Simulation summary

- Al2O3 on As-terminated In0.5Ga0.5As(001), As dangling bond (backed by one As, one Ga and one In) with S in place of the As (charge -2; 1.0 Å into the In0.5Ga0.5As from the interface; nearest its centre are S at 0.0 Å, Ga at 2.3 Å and In at 2.5 Å) in a stack: PBEsol on HSE06 geometries (remark: atoms' shifts narrowly missed their lab check; one small model of the interface; the alloy is an ordered stand-in; includes a wider rearrangement of the stack) initial-state ΔBE(As 3d) due to the defect (single atom, lower ΔBE of 2 site types 3.9 Å from defect center) -0.46 eV, defect-induced initial-state As 3d binding-energy shift for one atom 3.9 Å from the defect center (higher-valued of 2 site types at that distance) -0.27 eV, initial-state contribution to the defect-induced O 1s binding-energy shift of an atom 4.0 Å from the defect's center -0.42 eV, initial-state contribution to the defect-induced Al 2p binding-energy shift of an atom 4.1 Å from the defect's center -0.50 eV, initial-state contribution to the defect-induced As 3d binding-energy shift of an atom 4.1 Å from the defect's center -0.41 eV, initial-state contribution to the defect-induced As 3d binding-energy shift of an atom 4.2 Å from the defect's center -1.04 eV